* orthorhombic ReMoW2S8 (Imm2, #44), Sb_W, 1-in-4 replacement: HSE06 (remark: doubtful: it includes the strain energy of another functional's geometry) energy of substitution 5.74 eV
* rhombohedral Al3Ga4P7 (R3, #146), O_P (site 3 of 3), 1-in-21 replacement: r2SCAN+rVV10 energy of substitution -0.25 eV
* NaSe (P63/mmc), Sb substituting for Se, 1 in 16: r2SCAN+D4 (remark: doubtful: it includes the strain energy of another functional's geometry) energy of substitution 1.79 eV
* Mg2Cd4S3Se3 (P2/m), Te substituting for Se (next to 2 Cd and 4 Mg), 1 in 6: r²SCAN energy of substitution 1.17 eV
* monoclinic ZrTe3 (P2_1/m, #11), Se_Te (site 3 of 3), 1-in-24 replacement: r²SCAN (remark: doubtful: it includes the strain energy of another functional's geometry) energy of substitution -0.34 eV
* monoclinic FeRb3O3 (C2/m, #12), Sn_Fe, 1-in-6 replacement: r²SCAN energy of substitution 0.92 eV
* β-PbLi, Ag_Pb, 1-in-16 replacement: PBEsol (remark: doubtful) energy of substitution 0.34 eV
* triclinic Ta2Bi4O11 (P-1, #2), S_O (site 4 of 11), 1-in-22 replacement: r2SCAN+D3(BJ) energy of substitution 2.73 eV
* monoclinic BiSb3Se4Te2 (Cm, #8), N_Se (site 2 of 4), 1-in-12 replacement: rVV10 energy of substitution 2.58 eV
* trigonal HgTe (P3_221, #154), Mg_Hg, 1-in-12 replacement: r2SCAN+SOC (remark: doubtful: it includes the strain energy of another functional's geometry) energy of substitution -1.36 eV
* trigonal Cu2Mg2Ca3As4 (P-3m1, #164), Bi_Ca (9-fold site), 1-in-9 replacement: r²SCAN energy of substitution 4.21 eV
* chalcopyrite InCuTe2, Cd_Cu, 1-in-8 replacement: PBEsol energy of substitution 0.20 eV
* orthorhombic BiNi2ZrSc4 (Fmmm, #69), Ag_Bi, 1-in-4 replacement: optPBE-vdW (remark: doubtful: it includes the strain energy of another functional's geometry) energy of substitution 1.10 eV
* rhombohedral P4N3Cl11 (R3, #146), C_N, 1-in-6 replacement: HSE06 energy of substitution 3.58 eV
* triclinic Sn3PtSr3 (P-1, #2), Sb_Sn (next to 1 Pt and 1 Sn), 1-in-12 replacement: PET-MAD-S 1.6 (machine-learned potential) energy of substitution -0.76 eV
* monoclinic ordered Sn0.4Ge0.6 (C2/m, #12), P_Ge (site 2 of 3), 1-in-18 replacement: HSE06 energy of substitution 0.65 eV